## SnHfS$_4$, free-standing 2D crystal
DFT (PBEsol) results
mean distance to the nearest neighbour: 2.540 Å
height between the outermost atoms: 2.924 Å
lattice constant a: 3.614 Å
lattice constant b: 6.342 Å
mean distance from the S site to its 3 nearest neighbours: 2.559 Å

## GaScN$_2$ (space group P4/mmm), +4.5% biaxial strain in (001), no Poisson relaxation
DFT (PBE) results
mean distance to the nearest neighbour: 2.219 Å
shortest distance from Sc to its first shell of neighbours: 2.219 Å
longest distance from Sc to its first shell of neighbours: 2.302 Å

## CuAu$_2$ClBr$_2$ (space group P3m1), at the lattice parameters of Ag$_2$CuClBr$_2$
DFT (PBE) results
mean distance to the nearest neighbour: 2.743 Å
mean distance from the Au site to its 6 nearest neighbours: 2.890 Å

## monoclinic SnCu$_2$S$_3$, uniaxial ε_[010] = -2.4%, ε$_⊥$ = 0
DFT (LDA) results
mean distance to the nearest neighbour: 2.251 Å
shortest distance from Sn to its first shell of neighbours: 2.384 Å
longest distance from Sn to its first shell of neighbours: 2.484 Å